## Si vacancy with added H near the interface of SiO2 on the polar faces of 4H-SiC, 3.2 Å into the 4H-SiC from its (0001) silicon-face interface with SiO<sub>2</sub> (interface 1)
hybrid DFT (HSE06) results
remark: one site in one model; a metastable level; a broken-symmetry spin state; this method missed its lab check
thermodynamic transition level ε(0/-1) relative to the 4H-SiC valence band maximum: 1.36 eV